Computed values

Task: estimate the HSE06 result for rhombohedral ordered Mg$_{0.5}$Hg$_{0.5}$Se$_{0.25}$Te$_{0.75}$ in R3m.
Answer: calculated E$_{g}$^dir 0.406 eV

Task: estimate the HSE06 result for monoclinic ordered Cd$_{0.25}$Hg$_{0.25}$Zn$_{0.5}$Te in Pm (-2.4% biaxial strain in the (001) plane).
Answer: calculated E$_{g}$^dir 1.291 eV, orientationally averaged effective hole mass (harmonic average) 0.234 m₀, energy difference ΔE with respect to the unstrained lattice 9.455 meV/atom and average in-plane stress (σ$_{xx}$ + σ$_{yy}$)/2 (tensile > 0) -1.885 GPa

Task: estimate the B1WC result for cubic HfKNbO$_{6}$Sr in F$\bar{4}$3m.
Answer: calculated E$_{g}$^dir 3.845 eV

Q: What does HSE06 give for orthorhombic CdGeNa$_{2}$Se$_{2}$Te$_{2}$ in Fmm2?
A: The calculated E$_{g}$^dir is 1.164 eV.

Task: estimate the HSE06 result for monoclinic CdLi$_{2}$S$_{2}$Se$_{2}$Si in Cc.
Answer: calculated E$_{g}$^dir 3.063 eV

Task: estimate the HSE06+D3(BJ) result for monoclinic C$_{2}$H$_{9}$N$_{4}$Te$_{4}$P in Cc.
Answer: calculated E$_{g}$^dir 1.938 eV and orientationally averaged effective hole mass (harmonic average) 0.954 m₀

Q: What does Hartree-Fock give for tetragonal Cl$_{4}$Cs$_{2}$F$_{2}$Pb in I4/mmm?
A: The calculated E$_{g}$^dir is 10.08 eV.

Task: estimate the GGA-PBEsol result for Ba2Ge2AsP3 in C2 (+1.6% uniaxial strain along [001], other dimensions held).
Answer: calculated E$_{g}$^dir 0.495 eV

Q: What does GGA-PBEsol give for trigonal PbCdS$_{2}$ (lead cadmium sulfide) in P3m1?
A: The calculated E$_{g}$^dir is 1.772 eV.

Q: What does HSE06+D3(BJ) give for orthorhombic MgZn$_{5}$O$_{6}$ (magnesium zinc oxide) in C222 (-0.8% biaxial strain in the (010) plane)?
A: The calculated E$_{g}$^dir is 2.793 eV.

Q: What does HISS give for trigonal CaGe$_{2}$S$_{3}$ in P$\bar{3}$m1?
A: The calculated E$_{g}$^dir is 1.626 eV, the orientationally averaged effective hole mass (harmonic average) is 0.233 m₀, the shear modulus (VRH average) is 47.49 GPa, the Young's modulus E in the Hill approximation is 115.7 GPa, the second-order elastic constant C$_{11}$ is 126.3 GPa and the second-order elastic constant C$_{12}$ is 32.08 GPa.

Task: estimate the GGA-PBEsol result for tetragonal ordered Mg$_{0.5}$Zn$_{0.5}$PbS$_{2}$ in I$\bar{4}$ (at 2 GPa).
Answer: calculated E$_{g}$^dir 1.561 eV